Compound  Case  Functional  Remark  Axial ⁴⁷Ti hyperfine coupling b (A∥ = a + 2b) [MHz]
rutile (titania)  F–F defect pair (F_O–F_O), charge +1, spin 1/2, about C1 symmetry, nucleus: Ti with 6 O at 1.86 to 2.03 Å, 2.87 Å from the atom with the most spin  hybrid DFT (HSE06)  hardly checked against measurements for such a metal; this charge is never the stable one; the orbital term is left out, and may be large  -1.05